We ran HISS on interstitial O near the interface of SiO2 on Si0.5Ge0.5(001) strained to Si (0.8 Å into the Si0.5Ge0.5 from interface 2, bonded to 2 Si at charge 0, bonded to 2 Si at charge -2) (remark: one site in one model; shallow levels aren't counted; the defect moves or rebonds away from this site) and found that its stable charge across the gap of Si0.5Ge0.5 is 0.00 e.